Calculated properties

compound & method & remark & calculated E_g of the dielectric [eV] \\
\hline
amorphous Zn0.6Zr0.4O0.85N0.37 on InGaAs2 & dielectric-dependent PBE0 & a learned potential made the glass; this method failed its lab check & 3.364 \\
P2Zr2O9–Si interface & dielectric-dependent PBE0 & a learned potential made the glass; this method failed its lab check & 7.613 \\